With PBEsol, we obtain for Si: the Si(001) surface with 1 F, 1 Ge and 1 H added, and 1 Si removed, structure 78a619 an E − E_initial of -3.85 eV. With PBEsol, we obtain for HfO2: polar orthorhombic HfO2 with 3 Si and 1 H added, and 3 Hf removed, in charge state −1, structure ae427d an E − E_initial of -1.75 eV. With PBEsol, we obtain for InP: InP with 2 N added, and 2 In and 1 P removed, structure 6262af an E − E_initial of -1.76 eV. Calculations on SiO2: α-quartz with 1 Al, 1 C and 3 H added, and 2 Si removed, in charge state −1, structure 3cdeae with PBEsol yield an E − E_initial of -0.25 eV. With PBEsol, we obtain for GaN: GaN with 2 N added, in charge state +1, structure cc2645 an E − E_initial of 0.35 eV. With DFT-r2SCAN, we obtain for MgO: MgO with 1 C and 2 O added, and 2 Mg removed, in charge state −2, structure f7ca1a an E − E_initial of -0.74 eV.